Simulation summary

According to rev-vdW-DF2, CH2NC(CH3)NC on Ni(111) has a shortest C–Ni bond length between adsorbate and surface of 1.88 Å, a shortest N–Ni bond length between adsorbate and surface of 1.85 Å, a max. C-N bond length (adsorbate) of 1.43 Å and a carbon–carbon bond length in the adsorbate of 1.50 Å.

According to rev-vdW-DF2, CH3CH(CH3)NCH adsorbed on the Al/Ni-terminated NiAl(110) surface has a shortest C–Ni bond length between adsorbate and surface of 1.97 Å, a shortest C–Al bond length between adsorbate and surface of 2.25 Å, a shortest N–Al bond length between adsorbate and surface of 1.93 Å, a shortest N–Ni bond length between adsorbate and surface of 2.04 Å, a max. C-N bond length (adsorbate) of 1.49 Å and a max. C-C bond length (adsorbate) of 1.53 Å.